Task: estimate the PBEsol result for BeGeP2 (I-42d) (+3% uniaxial strain along [001], other dimensions held) (remark: without LO-TO splitting).
Answer: ω_max(Γ) 588 1/cm

Task: estimate the r2SCAN result for double perovskite Ba2CuO6W.
Answer: highest spin moment of any atom 0.693 μ_B

Task: estimate the PBE result for an atomically thin sheet of boron nitride (ε_biax = +2% in plane).
Answer: strain-induced change in total energy 21.78 meV/atom and mean in-plane stress (σxx + σyy)/2 (negative in compression) 6.456 N/m

Task: estimate the PBE result for chalcopyrite lithium indium telluride ((001)-plane biaxial strain: +4.5%).
Answer: computed Eg 1.32 eV
Measurements on unstrained LiInTe2 (tetragonal, I-42d) find a band gap of 1.5 eV (direct).